Calculated properties

GGA-PBEsol run on SnS2 (I-42d), (110) surface, 10.1 Å film finished: ionisation energy = 6.47 eV [experiment: SnS2 (P-3m1): ionisation energy 6.44 eV (single crystal, 300 K, slight surface contamination, possible band bending, XPS)]
HSE run on PtGeS (Pca21), (100) surface, 8.8 Å film finished: ionisation energy = 5.03 eV
vdW-DF3-opt1 run on TiHf3Se8 (R-3m), atomically thin sheet, 2-layer stack finished: ionisation energy = 5.55 eV
HSE run on Zn2CdSe2Te (P3m1), (11-20)-oriented surface, 4.2 Å thick layer finished: ionisation energy = 6.24 eV